Simulation summary

Formula	Space group	Case	Theory	*CH3 adsorption energy ΔE from RPBE [eV]
PrCo2In	Pmma, no. 51	(001) surface	RPBE	0.93
MgIrSn	F-43m, no. 216	(111) surface	RPBE	0.86